crystal	symmetry	system	theory	remark	result
Ba3Ca4	I4/mmm	(101) surface, 9.2 Å film	r2SCAN	-	surface formation energy 0.43 J/m²
Sr$_{2}$CuO$_{3}$	Immm	point defect Ga$_{\mathrm{Cu}}$, 1 out of 5	r2SCAN	-	cell length a 3.494 Å; b-axis lattice constant 3.979 Å; cell length c 12.64 Å; average nearest-neighbor distance at the 4-coordinate dopant site 1.907 Å; relative change in volume per atom 1.267 %
HfVO4	P21/c	-	vdW-DF	-	max. atomic spin moment m$_{s}$ 0.979 μ_B
Ge2AlTaO6	R3	sheet, 1 layer	mTASK	-	conduction band minimum below the vacuum level 2.49 eV
Na$_{2}$HgSe$_{2}$	I4/mmm	point defect Ca$_{\mathrm{Na}}$, 1 out of 10	r2SCAN	-	cell length a 4.208 Å; cell length c 16.38 Å; average nearest-neighbor distance at the 5-coordinate dopant site 2.936 Å; relative change in volume per atom -1.081 %
Zr$_{3}$NiCu$_{2}$Al$_{3}$	P$\bar{6}$2m	-	HSE06	-	mean density of states in a window of roughly ±0.2 eV centred on E$_{F}$ 0.338 states/eV per atom
La$_{5}$GaAl$_{2}$	I4/mcm	point defect Vac$_{\mathrm{La}}^{×}$ (6-fold site), 32-atom supercell	SOGGA	-	mean density of states in a window of roughly ±0.4 eV centred on E$_{F}$ 1.087 states/eV per atom
Bi3SbSTe5	Cm	neutral Te vacancy (site 3 of 5), 30-atom cell	HISS	-	theoretical largest E$_{g}$ near the Fermi energy 0.459 eV; theoretical energy separation between the highest filled and lowest empty states 0.348 eV
Si2CN4	Aea2	Rh substituting for Si, 12.5% Rh	r2SCAN+D3(BJ)-ATM	-	total magnetization of the cell 1 μ_B; max. atomic spin moment m$_{s}$ 0.348 μ_B
V5Mn6Si	Cmmm	-	PET-OMat-S (machine-learned potential)	without LO-TO splitting	highest Γ-point phonon frequency 368 cm^-1
Ta$_{3}$Mo	-	(100) thin film, approx. thickness: 9 Å, orientation: {110} (parent cubic basis), substitution: Cr for outermost Mo	PBEsol	-	WF 4.69 eV
RbC	Pnma	(010) surface, 7.0 Å film	HISS+SOC	-	theoretical energy gap 3.53 eV
Fe3Ir	Fm-3m	Al substituting for Fe (next to 8 Fe), 1 in 24	PBEsol	-	energy of substitution -0.83 eV
LaNiCu$_{2}$ (110) surface	P$\bar{1}$	d$_{slab}$ = 12.1 Å	HSE06	-	theoretical energy gap 0.00 eV
Ag$_{8}$Sn (001) surface	I4/mmm	d$_{slab}$ = 4.1 Å	r2SCAN+SOC	doubtful: it includes the strain energy of another functional's geometry	surface formation energy 0.95 J/m²
L12 TiPd$_{3}$	-	-	LDA	-	mean density of states in a window of roughly ±0.4 eV centred on E$_{F}$ 0.914 states/eV per atom